DFT results

When the (001) surface of Rh4InSn6 [I-42m] (14.5 Å film) is calculated with HSE, the calculated E<sub>g</sub> is 0.00 eV.
When Sc4PdIn3 [P4/mmm] is calculated with PET-OMAD-S (machine-learned potential), the formation energy from the elements is -0.60 eV/atom.